First-principles data

transition-state theory on ωB97M-V//r2SCAN+rVV10 with a CCSD(T) cluster correction gives the reaction O-Si(OEt)3* + H2O → O-Si(OH)(OEt)2* + EtOH (co-reactant's ligand exchange; following O-H* + Si(OEt)4 → O-Si(OEt)3* + EtOH; the grafted Si is bonded to one O of the surface) on α-cristobalite SiO2(101) with 4.9 single silanols per nm² (1.63 nm² cell) (remark: r2SCAN+rVV10 missed its lab check on barriers; a higher saddle may lie on the way) a log10 of the rate constant in s⁻¹ from the adsorbed state at 300 °C of -0.7 and a log10 of the rate constant in s⁻¹ from the adsorbed state at 400 °C of 1.1.